When Cs2PbF6 (space group Fm-3m) (on the lattice of Cs2SnF6) is calculated with r2SCAN meta-GGA (remark: doubtful), the hole eff. mass (directional harmonic avg.) is 5.959 m0.
When Fe4Ni3 (space group I4/mmm) (-3.6% uniaxial strain along [001]) is calculated with PET-OMat-S (machine-learned potential), the atomic volume is 11 Å³ per atom.
We ran vdW-DF3-opt2 on CoSn2 (space group I4/mcm) (-0.75% uniaxial strain along [001]) and found that its density of electronic states g(E) within roughly 0.2 eV on either side of the Fermi level is 0.495 states/eV per atom.
We ran DFT-LDA on Ga3Al5PAs7 (space group Pm) and found that its hole eff. mass (directional harmonic avg.) is 0.181 m0.
We ran r2SCAN meta-GGA on Ba2Y2O5 (space group P21/c) (remark: doubtful: the cell's symmetry or starting geometry may have kept it from a lower structure) and found that its photon energy at which the absorption coefficient reaches 10 μm⁻¹ is 5.012 eV, its R(589 nm) is 8.398 %, its refractive index at a wavelength of 589 nm is 1.816, its refractive index at a wavelength of 193 nm is 2.200 and its optical extinction coefficient at a wavelength of 193 nm is 0.761.
We ran MS-PBEl on Cr3C (space group Pnma) and found that its density of electronic states g(E) within roughly 0.4 eV on either side of the Fermi level is 0.759 states/eV per atom.
We ran r2SCAN meta-GGA on A15 V3Ga (no spin) and found that its computed band gap is 0.0 eV. Experiment gives V3Ga (β, Cr3Si type, Pm-3n) a band gap of 0 eV (a metal, no gap).
When Sr4BaS5 (space group I4/mmm) is calculated with WC, the Debye temperature from elastic constants is 318.3 K.
When Mg2La3In (space group Cmmm) is calculated with MACE-MPA-0 (machine-learned potential), the compression modulus is 42 GPa.
When Zn2Fe3Ge (space group R-3m) (on the lattice of Mg2Fe3Ge) is calculated with DFT (PBEsol), the density of electronic states g(E) within roughly 0.2 eV on either side of the Fermi level is 0.798 states/eV per atom, the spin polarization near EF is -63.75 %, the maximum local spin moment is 2.102 Bohr magnetons, the magneto-crystalline anisotropy energy per atom (positive values indicate an easy axis) is -0.088 meV/atom, the magnetocrystalline anisotropy energy density (positive for an easy axis) is -1.022 MJ/m³ and the orbital moment m_orb of the most strongly magnetic element is 0.058 Bohr magnetons.
When Ba3MoN3 (space group Cmcm) is calculated with HSE06 hybrid DFT, the density of electronic states g(E) within roughly 0.4 eV on either side of the Fermi level is 0.272 states/eV per atom.
When CuHg2GaSe4 (space group Ama2) is calculated with SOGGA11-X (remark: doubtful: it includes the strain energy of another functional's geometry), the total-energy difference E − E(ordered I-4) is 8.137 meV/atom.